Formula	Space group	System	Method	Remark	Result
WGe2	I4/mmm, no. 139	-	DFT-PBEsol	-	density of states within about 0.2 eV of the Fermi level 0.285 states/eV per atom; mean Fermi velocity 4.589 10⁵ m/s
Al3Ir3TiHf2Mg3	Imm2, no. 44	under biaxial strain of +0.75% in the (001) plane	DFT (r2SCAN)	-	volume 16 Å³ per atom
Nb3Ta2Ti	P4/mmm, no. 123	-	hybrid DFT (HSE06)	without LO-TO splitting	highest zone-center phonon 199 cm⁻¹
KBSiS4	I-4, no. 82	-	DFT-PBEsol	without LO-TO splitting	highest zone-center phonon 598 cm⁻¹
BiCaBaAsO6	R3, no. 146	-	MACE-MPA-0+D3(BJ) (machine-learned potential)	without LO-TO splitting	highest zone-center phonon 661 cm⁻¹
LiBeBi	P63mc	-	DFT-PBEsol	-	lowest optical phonon at the zone centre (negative if imaginary) 64.46 cm⁻¹
Sn2Ca2SiP	P4mm, no. 99	-	DFT-PBEsol	without LO-TO splitting	highest zone-center phonon 335 cm⁻¹
PdTeSe4	P2/m, no. 10	-	hybrid DFT (HSE06)	-	volume 24 Å³ per atom
In6P5As	P-4m2, no. 115	-	SCAN+rVV10	-	hole mass (harmonic mean over directions) 0.136 m_e
Sc3HF2Br3I3	Cm	-	HSE06+D3(BJ)	-	volume 22 Å³ per atom
HfFe5	F-43m	-	DFT-PBEsol	-	magnetic moment 1.7 μB per atom
Ti2Hf2N3	Imm2, no. 44	-	hybrid DFT (HSE06)	doubtful: it includes the strain energy of another functional's geometry	formation energy -1.5 eV per atom
Nb2Hf2CN	Cmmm, no. 65	-	optB88-vdW	-	density of states within about 0.2 eV of the Fermi level 0.491 states/eV per atom
Ru2HfGe	Fm-3m, no. 225	-	DFT-PBEsol	-	volume 15 Å³ per atom
Al3FeMn2	P4/mmm, no. 123	+2.25% [001]/[110] shear strain	DFT (r2SCAN)	-	calculated band gap 0.0 eV
NiIr2	P-3m1, no. 164	-2% [11-20] uniaxial strain	DFT (r2SCAN)	-	lowest optical phonon at the zone centre (negative if imaginary) 94.05 cm⁻¹